Computed values

An atomically thin sheet of ordered Hf0.5Zr0.5S3 [Pm, #6] (1-layer) was studied in PBE0@PBE, where its calculated band gap Eg equals 2.75 eV.

Measurements on Bi2O2Se (I4/mmm) find a Poisson's ratio of 0.36. Bi2O2Se [I4/mmm, #139] was studied in PBE, where its elastic constant C44 equals 7.85 GPa and its Voigt-Reuss-Hill Poisson ratio ν_VRH equals 0.360.

Within WC, the (11-20) face of strontium aluminum silicide SrAl2Si2 [P-3m1, #164] (12.5 Å thick film) (remark: doubtful: it includes the strain energy of another functional's geometry) is found to have a γ_surf of 0.88 J/m^2.

The (101) surface of BaSrCl4 [P4/mmm] (8.2 Å film) was studied in PBEsol, where its mean distance to the closest neighbouring atom equals 3.012 Å, its distance between the top and bottom atomic planes of the slab equals 6.276 Å and its minimum interatomic distance equals 2.967 Å.

The (11-20) face of CuAl7 intermetallic [R-3m, #166] (5.7 Å thick film) was studied in PET-OMAD-S (machine-learned potential), where its γ_surf equals 1.09 J/m^2.

In the lab, CrSi2 (P6222) shows a = 4.42, c = 6.35 Å (C40) and a density of 4.99 g/cm³ (298 K, X-ray density). C40 CrSi2 [P6_222, #180] was studied in PBE, where its a equals 4.413 Å, its length of lattice vector c equals 6.372 Å, its D_calc equals 5.014 g/cm³, its mean distance to the closest neighbouring atom equals 2.476 Å and its minimum interatomic distance equals 2.475 Å.

Within LDA, the (110) surface of Nb2TaCN2 [I4mm] (8.8 Å film) is found to have a workfunction of 3.79 eV.

Within PBE+SOC, an atomically thin sheet of WSSe [P3m1, #156] (1-layer) (remark: doubtful) is found to have an electron affinity of 4.14 eV.

Within r2SCAN+D3(BJ), an atomically thin sheet of hafnium tin sulfide Hf2SnS6 [C2/m, #12] (1-layer) is found to have a conduction-band effective mass of 0.47 m_e.

Within PBEsol, a Zr-for-Ti substitution in titanium tungsten silicide TiWSi4 [F222, #22] (1 of 6 replaced) is found to have a mean density of states in a window of roughly ±0.4 eV centred on EF of 0.344 states/eV per atom.

Within r²SCAN, the (001) face of RuRh intermetallic [C2/m, #12] (4.1 Å thick film) is found to have a mean density of states in a window of roughly ±0.2 eV centred on EF of 1.407 states/eV per atom.

Experiment gives undoped HfO2 (phase not stated) a band gap of 5.8 eV (approximate value). Within optB86b-vdW, a neutral vacancy on the Hf sublattice in tetragonal HfO2 (supercell size: 24 atoms) is found to have a calculated widest DOS gap near the Fermi level EF of 3.400 eV and a calculated energy separation between the highest filled and lowest empty states of 0.213 eV.